DFT results

At the PBEsol level, neutral antisite silicon on the ruthenium sublattice in FeSi-type ruthenium monosilicide [P2_13] (calculated in a cell of 32 atoms) (remark: doubtful) shows a net spin magnetisation per cell of 0.387 μ_B and a largest single-site spin moment (m_max) of 0.037 μ_B. At the rVV10 level, a neutral vacant tellurium site (site 1 of 4) in hexagonal ordered W0.25Mo0.75Te2 [P-6m2] (calculated in a cell of 36 atoms) shows a net spin magnetisation per cell of 2 μ_B and a largest single-site spin moment (m_max) of 0.461 μ_B.